Q: What does rVV10 give for a monoclinic PtPdTe2Se2(010) slab [Pc] (19.6 Å film)?
A: The calculated bandgap is 0.00 eV.

Task: estimate the HSE result for Ti8Al2C3NO2 [Cm].
Answer: calculated bandgap 0.00 eV